DFT results

Compound; Symmetry; Case; Functional; Result
F6GeK2Mn; R-3, rhombohedral; -; PBEsol; "unit cell dimension a 6.052 Å; c lattice constant 14.56 Å; density ρ 3.450 g/cm3; average nearest-neighbor distance 2.224 Å; closest atom–atom distance 2.093 Å"
Pb5SSe4; I4/m; -; r2SCAN; "unit cell dimension a 9.707 Å; c lattice constant 6.140 Å; density ρ 7.945 g/cm3; average nearest-neighbor distance 3.035 Å; closest atom–atom distance 3.004 Å"
ordered Cs0.25Rb0.25Li0.5Br; Amm2, orthorhombic; substitutional Se impurity at the Br site (Se_{Br}) (site 2 of 3), 1 in 16; HSE06; "unit cell dimension a 7.828 Å; cell length b 4.451 Å; c lattice constant 15.55 Å; ⟨d_NN⟩ (dopant site, 2-fold coordination) 2.632 Å; relative change in volume per atom 0.499 %"
GaIn5Se5Te; Cm, monoclinic; -; HSE06+D3; "unit cell dimension a 20.76 Å; cell length b 4.029 Å; c lattice constant 9.874 Å; density ρ 5.301 g/cm3; average nearest-neighbor distance 2.611 Å; cell angle beta (conventional cell) 117.8 degrees"
YTaN2O; Pmc21; -; HSE06; "unit cell dimension a 3.655 Å; cell length b 6.137 Å; c lattice constant 5.777 Å; density ρ 8.044 g/cm3; average nearest-neighbor distance 2.022 Å; closest atom–atom distance 1.897 Å"
F5SrY; C2/c, monoclinic; substitutional Cd impurity at the Y site (Cd_{Y}), 1 in 4; HSE06; "unit cell dimension a 4.259 Å; cell length b 15.94 Å; c lattice constant 5.779 Å; ⟨d_NN⟩ (dopant site, 8-fold coordination) 2.385 Å; relative change in volume per atom 1.514 %"
1T-PdSe2; P-3m1; -; r²SCAN+rVV10; "unit cell dimension a 3.750 Å; c lattice constant 4.901 Å"
Cu5Pd6V; C2/m, monoclinic; -; r2SCAN; "unit cell dimension a 3.942 Å; cell length b 11.82 Å; c lattice constant 6.875 Å"